Formula & Symmetry & System & Method & Remark & Result \\
\hline
BiInTe2 & R3m & - & PET-OMAD-S (machine-learned potential) & - & Voigt–Reuss–Hill shear modulus 11.53 GPa; modulus of elasticity (Hill average) 30.50 GPa; elastic modulus C11 36.21 GPa; elastic modulus C12 20.43 GPa; elastic modulus C13 24.79 GPa; elastic modulus C33 50.48 GPa \\
CsKCd2AsP & C2/m & - & hybrid DFT (HSE06) & doubtful: it includes the strain energy of another functional's geometry & enthalpy of mixing ΔH_mix from the P-3m1 end members CsKCd2P2 and CsKCd2As2 1.698 meV per atom \\
Al2GeS & I-42d & -1% biaxial strain in the (110) plane & SG4 & - & strain energy 1.939 meV per atom; average of the two in-plane principal stresses (tension taken as positive) -1.381 GPa \\
BaCaF2Br2 & P4mm & on the lattice of BaSrF2Br2 & HSE06+BSE & - & n at 589 nm including e–h interaction 1.952 \\
Ru10SiGe & C2/m & - & hybrid DFT (HSE06) & - & formation energy per atom 0.0 eV/atom \\
Ag4NaI5 & I4/mmm & - & GFN1-xTB (tight binding) & - & m_e* 0.33 m0 \\
Al4As3Sb & Amm2 & - & DFT (LDA) & - & calculated minimum vertical band gap 0.685 eV \\
ZnCuPtHf & F-43m & - & DFT (r2SCAN) & - & formation energy per atom -0.6 eV/atom \\
rock-salt SrO & - & uniaxial strain ε = +0.75% along [001] & rigid-ion Morse (force field) & - & strain energy 0.471 meV per atom; uniaxial stress (+ tensile, − compressive) 1.165 GPa \\
Rb5Cs3Se4 & Pm & - & DFT (r2SCAN) & without LO-TO splitting & highest Γ-point phonon frequency 118 cm-1 \\
Mg2Zn3Se4Te & R3m & -3.6% uniaxial strain along [1-100] & DFT (LDA) & - & calculated minimum vertical band gap 0.186 eV \\
Cd2Zn4S2TeSe3 & C2 & - & DFT (LDA) & - & calculated energy band gap 0.7 eV \\
Rh7Ti & Fm-3m & (001) plane strained biaxially by +3%, remaining dimensions unchanged & DFT (PBEsol) & - & DOS within ~0.2 eV of E_F 0.968 states/eV per atom; strain energy 44.20 meV per atom; average of the two in-plane principal stresses (tension taken as positive) 16.00 GPa \\
La6MoSe12 & R-3 & - & DFT (PBEsol) & - & frequency of the lowest Γ-point optical mode (negative values denote imaginary frequencies) -107.7 cm-1 \\
ScMg3 & P63/mmc & - & DFT (r2SCAN) & - & room-temperature resistivity 20 μΩ·cm \\
Cs2LiBiCl6 & Fm-3m & - & PET-OMat-S (machine-learned potential) & - & formation energy per atom -1.8 eV/atom \\